First-principles data

HSE06+D3 gives triclinic C₁₀H₆O₂ [P-1] (at 0.5 GPa) a computed energy band gap of 3.77 eV.